triclinic C16H20O3 (space group P-1, #2) by r²SCAN+rVV10 shifted to the HSE06 gap → theoretical offset of the absorption onset above the band gap 0.10 eV, direct absorption onset at α = 10 μm⁻¹ 2.96 eV, direct contribution to the absorption coefficient at 589 nm 0.00 per μm, ideal solar conversion efficiency of a 0.5 micron thick PV cell without phonon-assisted absorption 4.9 %